Calculated properties

Task: estimate the B3PW91 result for Cd2SnSe3S (space group Cm) (+2.4% uniaxial strain along [001]).
Answer: theoretical min. direct gap 2.431 eV

Q: What does M06-SX give for CdGaSbSe (space group R3m)?
A: The theoretical min. direct gap is 0.936 eV.

Task: estimate the evGW0@PBEsol result for monoclinic TiGeSi<sub>2</sub>O<sub>8</sub> (space group Pm).
Answer: theoretical min. direct gap 4.075 eV

Task: estimate the DD-RSH-CAM result for tetragonal CsRbPb<sub>2</sub>Br<sub>6</sub> (space group P4/mmm) (+3.6% [110]/[001] shear strain) (remark: doubtful: the k-points may have missed a band edge, or a crossing of bands).
Answer: theoretical min. direct gap 2.896 eV

Q: What does DFT (r2SCAN) give for rhombohedral GaSc<sub>7</sub>N<sub>8</sub> (space group R-3m)?
A: The theoretical min. direct gap is 1.480 eV.

Task: estimate the sX-LDA result for Al2Sn2O7 (space group C2/c) (on the lattice of Al2Ge2O7).
Answer: theoretical min. direct gap 3.682 eV

Task: estimate the hybrid DFT (HSE06) result for trigonal Na<sub>2</sub>Ta<sub>2</sub>Se<sub>3</sub>S (space group P3m1) ((0001) biaxial strain, ε = +1%).
Answer: theoretical min. direct gap 1.386 eV, hole effective mass (harmonic mean over directions) 0.598 mₑ, strain energy E<sub>s</sub> 2.064 meV atom⁻¹ and direction-averaged in-plane stress σ<sub>ip</sub> (positive for tension) 1.824 GPa

Q: What does HSE06@PBE give for Rb3SiH7 (space group P4/mbm)?
A: The theoretical min. direct gap is 4.120 eV.